Formula & System & Method & Remark & Result \\
\hline
the second intermediate in the aqueous cleavage of the B-O bond of B(OH)2-OB(OH)2 (a cluster model of B2O3) by HF & 3 further explicit waters, etchant at 1 mol/L, associative path; at this point: adduct & B3LYP-D4/C-PCM & - & B-O distance (bond to the leaving group) 1.647 Å; B-F distance (new bond) 1.400 Å; angle between the new bond and the bond to the leaving group 102 degrees \\
second transition state in the aqueous cleavage of the B-O bond of B(OH)F-OSi(OH)3 (a cluster model of borosilicate glass) by HF & 3 further explicit waters, etchant at 1 mol/L, associative path; at this point: H transfer & B3LYP-D4/C-PCM & - & B-O distance (bond to the leaving group) 1.541 Å; magnitude of the imaginary frequency 471 cm-1 \\
the intermediate in the aqueous cleavage of the B-O bond of B(OH)2-OPO(OH)2 (a cluster model of borophosphosilicate glass) by F⁻ & 3 further explicit waters, etchant at 1 mol/L, associative path; at this point: adduct & B3LYP-D4/C-PCM & - & B-O distance (bond to the leaving group) 1.509 Å; B-F distance (new bond) 1.427 Å; angle between the new bond and the bond to the leaving group 105 degrees \\
aqueous [B(OH)F2-OSiH3]⁻ & reactant, before attack at the bond written as a dash & B3LYP-D4/C-PCM & continuum solvation is poor at so high a charge & B-O distance (bond to the leaving group) 1.451 Å \\